We ran PBEsol ΔSCF on r2SCAN+rVV10 geometries on a surface O atom (bonded to H and Si, and to Si of the adsorbate; donating an H bond to O; level with the adsorbate-free surface's top heavy atom) beside intact adsorbed SiCl2 on α-cristobalite SiO2(101) surface with 4.9 single silanol groups per nm² (adsorbate coverage of 0.61 per nm²) (remark: its lab check passed, but had no case like this; at best metastable, as a reacted form is lower) and found that its core-level O 1s binding energy (from the vacuum level of the adsorbate-free surface, calibrated to one measured line) is 539.43 eV and its core-level O 1s binding-energy shift (relative to the substrate's own line) is 1.49 eV.
When an O atom (in CH3O3S; bonded to S; accepting an H bond from O) of reacted MeSO3H (split into CH3O3S (on Zr) and H (on O)) on hydroxylated monoclinic ZrO2(-111), with 4.5 bridging OH per nm² (coverage 0.75 per nm²) is calculated with HSE06 ΔSCF on r2SCAN+rVV10 geometries (remark: its lab check passed, but had no case like this; other products may be lower), the core-level O 1s binding energy (from the vacuum level of the adsorbate-free surface, calibrated to one measured line) is 537.01 eV and the core-level O 1s binding-energy shift (relative to the substrate's own line) is 2.38 eV.
When an O atom (bonded to 4 Hf at 2.16 to 2.37 Å; 4.4 Å into the amorphous HfO2 from the electrode's outer plane) in a stack of HfO2 (amorphous) contacted on both sides by TiN(001) is calculated with PBEsol ΔSCF on r2SCAN geometries (remark: atoms' shifts narrowly missed their lab check; one small model of the interface; the stack has a lower, rebuilt form; the oxide's binding energies are probably too high), the core-level O 1s binding energy (from the Fermi level, calibrated to one measured line) is 531.71 eV.
We ran RPBE ΔSCF on r2SCAN+rVV10 geometries on an O atom (bonded to Mo, and to 3 Mo of the surface) of intact adsorbed MoO2Cl2 on clean (110) surface of molybdenum (adsorbate coverage of 0.89 per nm²) (remark: its lab check passed, but had no case like this; partly dissociated, with a bond stretched by over 18%; at best metastable, as a reacted form is lower) and found that its core-level O 1s binding energy (from the Fermi level, calibrated to one measured line) is 530.87 eV.
When an O atom (bonded to 2 Hf at 2.02 to 2.17 Å and 1 W at 2.07 Å; 2.5 Å from the defect's centre; 1.9 Å into the orthorhombic Hf0.5Zr0.5O2 from the electrode's outer plane that the polarization points away from) at interstitial O (in the electrode's outer plane that the polarization points away from) in a stack of orthorhombic Hf0.5Zr0.5O2 between W(001) electrodes with 6.0 more O per nm² is calculated with LAK ΔSCF on r2SCAN geometries (remark: atoms' shifts narrowly missed their lab check; one small model of the interface; the stack has a lower, rebuilt form; the oxide's binding energies are probably too high), the core-level O 1s binding energy (from the Fermi level, calibrated to one measured line) is 529.91 eV.
We ran RPBE ΔSCF on r2SCAN+rVV10 geometries on an O atom (in CO; bonded to C) of reacted CoCp(CO)2 (split into C6H5CoO (on Ru) and CO (on Ru)) on clean (0001) surface of ruthenium (adsorbate coverage of 0.99 per nm²) (remark: its lab check passed, but had no case like this; other products may be lower) and found that its core-level O 1s binding energy (from the Fermi level, calibrated to one measured line) is 531.78 eV.
When an O atom (in C2H5O2; bonded to H and C) of reacted acetic acid (turned into C2H5O2 (with H from the slab, on Si)) on Si(111) surface with each outermost Si atom capped by one H atom (adsorbate coverage of 0.87 per nm²) is calculated with PBEsol ΔSCF on r2SCAN+rVV10 geometries (remark: other products may be lower), the core-level O 1s binding energy (from the vacuum level of the adsorbate-free surface, calibrated to one measured line) is 537.71 eV.
We ran RPBE ΔSCF on r2SCAN+rVV10 geometries on an O atom (in C6H15O3Si; bonded to C and Si, and to Ir of the surface) of reacted Si(OEt)4 (split into C6H15O3Si (on Ir and O) and C2H5O (on Ir)) on (2×2) phase of fcc-site O on Ir(111) at 1/4 ML coverage (adsorbate coverage of 0.98 per nm²) (remark: its lab check passed, but had no case like this; other products may be lower) and found that its core-level O 1s binding energy (from the Fermi level, calibrated to one measured line) is 531.81 eV.
When a surface O atom (bonded to Ga and In, and to Zn of the adsorbate; 1.1 Å below the adsorbate-free surface's top heavy atom; one of 2 alike) beside reacted ZnMe2 (split into CH3Zn (on O) and CH3 (on In)) on pristine surface of amorphous InGaZnO4 (adsorbate coverage of 0.86 per nm²) is calculated with HSE06 ΔSCF on r2SCAN+rVV10 geometries (remark: its lab check passed, but had no case like this; one small patch, and a learned potential made the glass; other products may be lower), the core-level O 1s binding energy (from the vacuum level of the adsorbate-free surface, calibrated to one measured line) is 535.99 eV and the core-level O 1s binding-energy shift (relative to the substrate's own line) is -0.05 eV.
We ran PBEsol ΔSCF on r2SCAN+rVV10 geometries on a surface O atom (bonded to 3 Hf; 3.9 Å below the adsorbate-free surface's top heavy atom) beside intact adsorbed HfCp(NMe2)3 on amorphous HfO2 surface with OH at an areal density of 6.7 nm⁻² (adsorbate coverage of 0.84 per nm²) (remark: its lab check passed, but had no case like this; one small patch, and a learned potential made the glass; at best metastable, as a reacted form is lower; a bond of the surface opens) and found that its core-level O 1s binding energy (from the vacuum level of the adsorbate-free surface, calibrated to one measured line) is 534.41 eV and its core-level O 1s binding-energy shift (relative to the substrate's own line) is -0.10 eV.
We ran PBEsol ΔSCF on HSE06 geometries on the mean line of the regular O atoms inside the amorphous SiO2 in a stack of nitrided SiO2 on (110) silicon (remark: one small model of the interface) and found that its core-level O 1s binding energy (from the valence band maximum of Si, calibrated to one measured line) is 532.49 eV.
When a surface O atom (bonded to H and 2 Al; donating an H bond to O; 2.4 Å below the adsorbate-free surface's top heavy atom) beside adsorbed atomic O on amorphous Al2O3 surface with OH at an areal density of 7.2 nm⁻² (adsorbate coverage of 0.90 per nm²) is calculated with r2SCAN ΔSCF on r2SCAN+rVV10 geometries (remark: one small patch, and a learned potential made the glass; the surface is metastable, as it has a lower form; at best metastable, as a reacted form is lower; a bond of the surface opens), the core-level O 1s binding energy (from the vacuum level of the adsorbate-free surface, calibrated to one measured line) is 537.67 eV, the core-level O 1s binding-energy shift (relative to the substrate's own line) is 1.64 eV, the initial-state part of the O 1s shift (relative to the substrate's own line) is 1.08 eV and the final-state (screening) part of the O 1s shift (relative to the substrate's own line) is 0.56 eV.